{"compound": "Nb₂RuNi", "space_group": "P4/mmm", "method": "HISS", "remark": "without LO-TO splitting", "highest phonon wavenumber at q = 0 (without LO–TO splitting) [cm-1]": 263}
{"compound": "HfNbPd4", "space_group": "Pmmm", "method": "optB88-vdW", "remark": "doubtful: it includes the strain energy of another functional's geometry", "E_form [eV per atom]": -0.64}
{"compound": "ordered CdAs₁.₅P₀.₅", "space_group": "C2", "method": "PBEsol", "remark": "doubtful", "mh* (harmonic average over directions) [mₑ]": 0.181}
{"compound": "TaNi₂Ag", "space_group": "P4/mmm", "method": "PBEsol", "calculated bandgap [eV]": 0.00}
{"compound": "Ti2MoCu", "space_group": "Fm-3m", "method": "EAM (force field)", "bulk elastic modulus [GPa]": 125}
{"compound": "1T-NbTe2", "space_group": "P-3m1", "system": "+1.5% uniaxial strain along [11-20]", "method": "optB86b-vdW", "density of states within about 0.2 eV of the Fermi energy [states/eV per atom]": 0.691, "avg. Fermi velocity vF [10⁵ m/s]": 4.244, "E_strain [meV/atom]": 1.608, "uniaxial stress (+ tensile, − compressive) [GPa]": 1.352}
{"compound": "Be2Si2P3Bi", "space_group": "C2", "method": "HSEsol", "calculated lowest direct bandgap [eV]": 1.203}
{"compound": "Y₃GaO", "space_group": "Pm3̄m", "method": "r2SCAN", "density of states within about 0.2 eV of the Fermi energy [states/eV per atom]": 0.553, "Drude ħω_p (rms average over x, y and z) [eV]": 4.004, "(ρλ)_avg over directions [10⁻¹⁶ Ω m²]": 15.26}